IGZO (R3m), Li(In) center, ordered host, defect in charge state -2 / hybrid DFT (HSE06) / separation between the lithium atom and each of its 3 nearest oxygen atoms 2.25 angstrom / lithium–oxygen separation for the 4th to 6th closest neighbouring oxygen atoms 2.28 angstrom
wurtzite beryllium monoxide, Li(Be) center, charge state -1 / DFT (r2SCAN) / separation between the lithium atom and each of its 3 nearest oxygen atoms 1.80 angstrom / k_stretch(Li–O) for the 3 nearest O atoms 5.2 eV/Å² / distance between Li and its 4th closest O neighbour 1.82 angstrom / bond-stretching force constant k between Li and its 4th closest O atom 4.5 eV/Å²
baddeleyite-type hafnium(IV) oxide, Li(Hf) center, charge state -3 / hybrid DFT (HSE06) / distance between Li and its nearest O neighbour 1.92 angstrom / separation of lithium from its 2nd nearest neighbouring oxygen atom 2.00 angstrom / distance between Li and its 3rd closest O neighbor 2.13 angstrom / distance between Li and its 4th closest O neighbour 2.33 angstrom / distance between Li and its 5th closest O neighbour 2.44 angstrom / distance between Li and its 6th closest O neighbour 2.51 angstrom
rutile SnO2 (P42/mnm), Li on Sn's site, charge -3 / DFT (PBEsol) / separation between the lithium atom and each of its 2 nearest oxygen atoms 2.09 angstrom / k_stretch(Li–O) for the 2 nearest O atoms 0.3 eV/Å² / Li–O distance (3rd to 6th nearest O atoms) 2.14 angstrom / k_stretch(Li–O) for the 3rd–6th nearest O -0.1 eV/Å²